Calculated properties

Calculations on ordered Hg0.2Zn0.8Te (Imm2, No. 44) (temperature: 300, bands: hse06, carriers: electrons, doping: 19) with r2SCAN's bands fitted to HSE06's (with spin-orbit coupling) yield an E_g used (HSE06+SOC) of 1.40 eV.
Calculations on ZrO(C4O4) (P1, No. 1) with r2SCAN+rVV10 yield a ρ of 2.85 g/cc and a cohesive energy of 6.51 eV per atom.
Calculations on TaReP (Pnma) (wavelength: 633, thickness: 10) with PBEsol, from the optical spectrum yield an intraband plasma frequency of 3.56 eV.
Calculations on InSb2Se4Br (P3m1) with r2SCAN+rVV10 yield a magnetic moment of 0.0 μB/atom.
With phonons alone in r2SCAN, at 300 K, we obtain for CsCl-type LuCd (Pm-3m) an electron λ_mfp (300 K, r2SCAN) of 8.0 nm.
Calculations on chalcopyrite AgGaSe2 (I-42d) with a calculation of effective masses (r2SCAN on HSE06's structure, without spin-orbit coupling) yield a m_h* along the lightest direction of 0.37 mₑ, a hole effective mass in the heaviest direction of 0.90 mₑ, a splitting between the top two valence bands at the VBM of 0.26 eV, a closest approach in energy of the next band to the lowest conduction band in the vicinity of the CBM of 1.94 eV, a smallest energy separation to the next band among states near the valence band maximum of 0.18 eV and an average effective mass of the heavier carrier (r2SCAN) of 0.61 mₑ.
With r²SCAN, we obtain for Sc6FeTe2 (P-62m) a ρ of 4.86 g/cc, a cohesive energy of 4.36 eV per atom and an electronic DOS g(E_F) of 0.845 per eV per atom.
Calculations on TeO2 (P212121) with DD-r2SCANH with spin-orbit coupling yield a calculated energy gap of 4.8 eV. Experiment gives TeO2 (α, P41212) an optical gap of 3.75 eV.
Calculations on NbIrB3 (Cmcm) with r²SCAN yield a width of the energy window where the principal components of Re ε differ in sign of 0.00 eV, a CIE 1976 a,b chroma of 3, a CIE 1976 lightness (L*) of 77, a redness (a*) of 2, a colour coordinate b* of -2 and a minimum plasma energy over polarizations of 3.26 eV.
With r2SCAN+rVV10, we obtain for Ca5Zn3Ga3 (Amm2, No. 38) a volume of 24 Å³ per atom.
Calculations on Pd2Te4Se3 (P31m, No. 157) (wavelength: 633, thickness: 10) with r²SCAN yield a colour coordinate b* of 0.00, a CIE 1976 a,b chroma of 2, a solar absorptivity of a planar surface of 22 %, a daylight transmittance at a film thickness of 10 nm of 18 %, a width of the energy window where the principal components of Re ε differ in sign of 0.00 eV and a reflectance difference between polarizations at 633 nm of 5 points.
With G0W0@r2SCAN, we obtain for RhBO3 (R-3c, No. 167) a smallest direct quasiparticle gap from G0W0 on top of r2SCAN of 2.82 eV and a direct QP gap minus fundamental QP gap (G_0W_0 from r2SCAN) of 0.04 eV.
With r2SCAN+rVV10, we obtain for Li2Sc2Sb2O (I4/mmm, No. 139) a ρ of 4.24 g/cc, a formation energy with respect to competing phases of 117 meV per atom, a cohesive energy of 4.40 eV per atom and an electronic DOS g(E_F) of 0.05 per eV per atom.
With r²SCAN, we obtain for Li3Ce3BeB2 (P-62m, No. 189) a minimum plasma frequency over all directions of 1.76 eV, an ω_p (maximum over directions) of 2.41 eV, an rms Fermi velocity of 1.62 10⁵ m/s, a ρ_0λ of 22.2 10⁻¹⁶ Ω m², a minimum ρλ over the transport axes of 15.1 10⁻¹⁶ Ω m² and a ρ_0λ along the worst transport axis of 28.9 10⁻¹⁶ Ω m².
Calculations on CaIr2Ge2 (I4/mmm, No. 139) with r²SCAN yield a width of the energy window where the principal components of Re ε differ in sign of 0.00 eV, a CIE 1976 a,b chroma of 9, a CIE 1976 lightness (L*) of 72, a redness (a*) of -3, a colour coordinate b* of 9 and a minimum plasma energy over polarizations of 3.85 eV.
With a calculation of effective masses (r2SCAN on HSE06's structure, without spin-orbit coupling), we obtain for ilmenite-type ZnGeO3 an average hole effective mass of 3.18 mₑ, an electron DOS mass of 0.26 mₑ, a lightest principal electron mass of 0.26 mₑ, an electron effective mass in the heaviest direction of 0.27 mₑ, an energy separation to the next conduction band at the CBM of 3.78 eV and a hole DOS mass of 11.39 mₑ.
Calculations on Ni4Zn3Ge5 (P-43m) with GGA-PBEsol yield a volume of 15 Å³ per atom.
With r²SCAN, we obtain for Th2C7 (P-3m1, No. 164) a highest Γ-point phonon frequency without LO–TO splitting of 1620 cm^-1, a wavenumber of the softest optical phonon of 71 cm^-1 and an rms vibrational wavenumber of 836 cm^-1.
With r²SCAN, we obtain for ZrAu2Zn (Fm-3m, No. 225) a formation energy per atom of -0.5 eV per atom.
With r²SCAN, we obtain for CaAg2As2 (I4/mmm) a magnetic moment of 0.0 μB/atom.
Calculations on CuHS (Pnma, No. 62) with r2SCAN+D4 yield a formation energy per atom of -0.2 eV per atom.
Calculations on BeIBr (Cmmm, No. 65) (temperature: 300, carriers: holes, doping: 19) with r2SCAN's bands with HSE06's correction to the gap (with spin-orbit coupling) yield a calculated band-gap energy (incl. SOC) of 4.95 eV.
With optB86b-vdW, we obtain for NO2Cl (P-421m, No. 113) a magnetic moment of 0.0 μB/atom.
With r2SCAN+rVV10, we obtain for Y4C4I3 (C2/m, No. 12) a magnetic moment of 0.0 μB/atom.